With PBE, we obtain for CoCr2O4 (F-43m) (ε_biax = -2.25% in the (111) plane, all other strains zero) a net spin moment of 0.9 Bohr magnetons per atom. Experimentally, unstrained CoCr2O4 (phase not stated) has a saturation moment per atom of 0.0257 μB (4.2 K, measured at 10 kOe).
Calculations on ordered Hf0.25Ti0.75O2 (C2/m) (ε_biax = +4.5% in the (100) plane, all other strains zero) with GFN1-xTB (tight binding) yield an energy relative to the unstrained structure of 36.65 meV per atom and a mean biaxial stress (tension positive) of 12.12 GPa.
Calculations on beta-MoSi2 with LDA yield a C44 of 151.4 GPa.
Calculations on Cd2SeSO8 (Amm2) (ε_biax = +1.6% in the (001) plane, all other strains zero) with PBE+D3(BJ) yield a hole effective mass mh* harmonically averaged over directions of 1.883 m₀, an energy relative to the unstrained structure of 3.540 meV per atom and a mean biaxial stress (tension positive) of 2.377 GPa.